Computed values

compound & symmetry & case & theory & remark & result \\
\hline
NbAu$_4$ & - & (0001)-cut slab, about 12 Å thick ({111} on the underlying cubic axes), with Ag for the outermost Au & GGA-PBEsol & - & average nearest-neighbour interatomic distance 2.874 angstrom; vertical height h between the lowest and highest atoms 9.374 angstrom; nearest-neighbor distance between a substituted site and the rest of the film 2.886 angstrom \\
CsAgSnCl6 & P312 & neutral Cu interstitial, 27-atom cell & revM11 & - & computed HOMO-LUMO energy gap ΔE$_{HL}$ 6.094 eV; total magnetization of the cell 1 μ_B; largest single-site spin moment (m$_{max}$) 0.258 μ_B \\
Pb3Sn2Se5 & - & (010) film, about 9 Å thick ({100} on the underlying cubic axes) & HSE12+SOC & - & computed direct gap E$_g$,dir 0.415 eV \\
ordered Mg$_{0.25}$Cd$_{0.75}$Se & P$\bar{4}$3m & - & SCAN & - & CBM effective mass 0.13 m₀ \\
(100)-oriented NiTaO$_4$ surface & I4$_1$md & 9.8 Å film & HISS & - & computed electronic band gap 1.90 eV \\
Pt$_6$Ni$_5$Al & C2/m & - & BEEF-vdW & - & electronic DOS in a window of about ±0.4 eV centered on the Fermi energy 1.240 states/eV per atom; spin polarisation near the Fermi level -37.07 %; largest single-site spin moment (m$_{max}$) 0.643 μ_B \\
Ti$_2$CrIr & P4/mmm & neutral antisite Ti on the Ir sublattice (Ti$_{\mathrm{Ir}}$), 32-atom cell, from the pure elements & MS-PBEl & doubtful: it includes the strain energy of another functional's geometry & E$_{form}$ 2.75 eV \\
(001)-oriented Rh$_5$NiIn$_6$ surface & P2/m & 6.8 Å film & GGA-PBEsol & - & electronic DOS in a window of about ±0.2 eV centered on the Fermi energy 0.437 states/eV per atom \\